At the PBE level, tetragonal Pd₄SiGe₃ (I4mm) shows an average DOS within approximately ±0.2 eV of the Fermi level of 0.259 states/eV per atom.
At the PBE level, body-centered cubic Ni shows an average DOS within approximately ±0.2 eV of the Fermi level of 1.661 states/eV per atom, a mean Fermi speed of 2.668 10⁵ m/s, a spin polarization P close to the Fermi level of -64.67 %, a maximum local spin moment of 0.541 μ_B and a total energy with respect to the face-centered cubic phase of 94.79 meV atom⁻¹. As measured, Ni (fcc, Fm-3m) has an ordered moment of 0.6 μB (for Ni, 0 K, neutron diffraction).
According to revPBE, hexagonal PdTiN₂ (P6₃/mmc) (cell parameters taken from CuTiN₂) has an average DOS within approximately ±0.2 eV of the Fermi level of 0.472 states/eV per atom.
According to revPBE, orthorhombic TiVW (Imma) (cell parameters taken from ZrVW) has an average DOS within approximately ±0.2 eV of the Fermi level of 1.586 states/eV per atom.
According to PBEsol, Ti4WC5 (R-3m) has an average DOS within approximately ±0.2 eV of the Fermi level of 0.244 states/eV per atom.
According to RPBE, Ba2TiMoO6 (P4/mmm) has an average DOS within approximately ±0.2 eV of the Fermi level of 0.270 states/eV per atom.
At the PBEsol level, tetragonal IrCoSi₄ (P4/mmm) shows an average DOS within approximately ±0.2 eV of the Fermi level of 0.352 states/eV per atom.
At the r2SCAN+D3(BJ) level, SrIn2Ag (P4/mmm) shows an average DOS within approximately ±0.2 eV of the Fermi level of 0.335 states/eV per atom and a mean Fermi speed of 7.529 10⁵ m/s.
At the SCAN level, cubic TiRh (Pm3̄m) (cell parameters taken from FeRh) shows an average DOS within approximately ±0.2 eV of the Fermi level of 1.232 states/eV per atom and a mean Fermi speed of 3.887 10⁵ m/s.
At the PBEsol level, a sheet of HfVS4 shows an average DOS within approximately ±0.2 eV of the Fermi level of 0.470 states/eV per atom, a spin polarization P close to the Fermi level of 80.82 % and a maximum local spin moment of 0.964 μ_B.
At the PBE level, LaGaGe (P-6m2) (remark: doubtful) shows an average DOS within approximately ±0.2 eV of the Fermi level of 0.268 states/eV per atom.
At the r2SCAN level, monoclinic AsSb₃ (Cm) ((100)-plane biaxial strain: +1%) (remark: doubtful) shows an average DOS within approximately ±0.2 eV of the Fermi level of 0.030 states/eV per atom.